perovskite MgKF3, +1.6% biaxial strain in the (001) plane; HSE06; calculated lowest direct bandgap 9.641 eV